aqueous conversion of [AlCl2(OH)(H2O)3] (octahedral, singlet) to [AlCl2(OH)(H2O)] (tetrahedral, singlet), balancing H2O in the liquid state | ωB97M-V/SMD//B3LYP-D4 with no outer waters (remark: not checked against measurements) | standard Gibbs energy change at 25 °C -1.9 kJ/mol
amorphous Si$_3$N$_4$ surface with 4.3 NH$_2$ nm⁻² and 4.3 NH nm⁻², reaction Co(CO)3(NO) → Co(CO)2(NO)* + CO, supercell area 1.16 nm², p$_{gas}$ = 10 Pa | transition-state theory on HSE06-D3(BJ)//r2SCAN+rVV10 (remark: r2SCAN+rVV10 missed its lab check on sticking probabilities; its edge-sharing tetrahedra may be unusually reactive; its electronic state is in doubt; one patch of a glass that a learned potential made; the slab has a lower form) | log10 of the reverse rate constant in s⁻¹ (250 °C) 6.2 | log10 of the reaction probability per collision (250 °C) -8.6